Calculated properties

thermal ALD of molybdenum on Mo(110) with Mo(CO)6 as the precursor, followed by NH3 and then H2, doses: 10 Pa for 2 s then 100 Pa for 10 s then 100 Pa for 10 s, with 5 s purges by a mean-field microkinetic model on RPBE//rev-vdW-DF2 (worse than guessing on published processes) (remark: this model missed its lab check; the model has no sink for the precursor's carbon, so any that stays limits growth; saturation is unsure, as dense layers rebuild the surface; unlimited, CVD-like growth from an endless supply of gas; not yet steady) → net Mo growth per cycle (400 °C) 42 atoms/nm²
thermal ALD process for MoSi2 with a Mo(CO)6 dose, then a Si2H6 dose, on Mo/Si-terminated tetragonal MoSi2(110), doses: 10 Pa for 2 s then 100 Pa for 10 s, with 5 s purges by a mean-field microkinetic model on rev-vdW-DF2 (worse than guessing on published processes) (remark: this model missed its lab check; growth from the precursor alone may be false; the model has no sink for the precursor's carbon, so any that stays limits growth; unlimited, CVD-like growth from an endless supply of gas, with solid C favoured; the amount may depend on the film's assumed reach; the precursor alone deposits more if its residues can form a compound; not yet steady) → net Mo growth per cycle (400 °C) 50 atoms/nm², net Si growth per cycle (400 °C) 100 atoms/nm²
thermal ALD of Mo2N by sequential MoBr4 and then N2H4 exposures on Mo/N-terminated β-phase Mo2N(001), doses: 10 Pa for 2 s then 100 Pa for 10 s, with 5 s purges by a mean-field microkinetic model on optB88-vdW//rev-vdW-DF2 (worse than guessing on published processes) (remark: this model missed its lab check; the model lacks some of a nitride's states, so a lack of growth may be false; growth from the precursor alone may be false; saturation is unsure, as dense layers rebuild the surface; no growth of Mo2N; that may be false, as this functional puts deposition too far uphill) → net Mo growth per cycle (100 °C) 0.00 atoms/nm², net N growth per cycle (100 °C) 0.00 atoms/nm², net Mo growth per cycle (200 °C) 0.00 atoms/nm², net N growth per cycle (200 °C) 0.00 atoms/nm², net Mo growth per cycle (300 °C) 0.00 atoms/nm², net N growth per cycle (300 °C) 0.00 atoms/nm²
thermal ALD of Mo5Si3 on Si-terminated Mo5Si3(110) from Mo(N(CH3)2)4, then Si2Cl6, then H2, doses: 10 Pa for 2 s then 100 Pa for 10 s then 100 Pa for 10 s, with 5 s purges by a mean-field microkinetic model on rev-vdW-DF2 (worse than guessing on published processes) (remark: this model missed its lab check; growth from the precursor alone may be false; the model has no sink for the precursor's carbon, so any that stays limits growth; no growth of Mo5Si3, with solid C favoured; that may be false, as this functional puts deposition too far uphill) → net Mo growth per cycle (100 °C) 0.00 atoms/nm², net Si growth per cycle (100 °C) 0.00 atoms/nm²